Simulation summary

reaction Ir(acac)(CO)2* → Ir(acac)(CO)* + CO* on Ir(111) precovered with 6.2 CH3 per nm², 1.61 nm² cell, acac: acetylacetonate / rev-vdW-DF2 / Ir-C distance in the transition state (breaking bond) 2.62 Å / magnitude of the transition state's imaginary frequency (rigid slab) 73 cm-1 / net Bader charge on the adsorbate in the transition state -0.24 e / zero-point correction to the forward barrier -0.02 eV